Simulation summary

With r²SCAN+U+rVV10, we obtain for NiSn2O5 in P-1 a ρ of 6.87 g/cm³ and an energy relative to competing phases of 88 meV atom⁻¹.
Calculations on Lu5Cu3O12 in I2_13 with r²SCAN+U yield a ρ of 8.29 g/cm³ and an energy relative to competing phases of 196 meV atom⁻¹.
With r²SCAN+rVV10, we obtain for Hg2O in Cmcm a ρ of 12.02 g/cm³ and a cohesive energy of the solid of 1.68 eV/atom.
Calculations on BiVO4 in C222_1 with DFT-r2SCAN yield a ρ of 5.59 g/cm³, an energy relative to competing phases of 34 meV atom⁻¹ and a cohesive energy of the solid of 5.13 eV/atom. Experimentally, BiVO4 (pucherite, Pbcn) has a density of 6.63 g/cm³ (calculated from unit cell, X-ray).
With DFT-r2SCAN, we obtain for Na3LiFe4O12 in R-3 a ρ of 3.89 g/cm³, an energy relative to competing phases of 0 meV atom⁻¹ and a cohesive energy of the solid of 4.40 eV/atom.
Calculations on Li5Fe4Co2As6 in Pmm2 with DFT-r2SCAN yield a ρ of 4.70 g/cm³, an energy relative to competing phases of 111 meV atom⁻¹ and a cohesive energy of the solid of 3.49 eV/atom.
Calculations on CoFeIn2AlO7 in P6_3mc with r²SCAN+U yield a ρ of 5.82 g/cm³ and an energy relative to competing phases of 39 meV atom⁻¹.
Calculations on Y3TcO7 in C222_1 with DFT-r2SCAN yield a ρ of 5.48 g/cm³, an energy relative to competing phases of 12 meV atom⁻¹ and a cohesive energy of the solid of 6.69 eV/atom.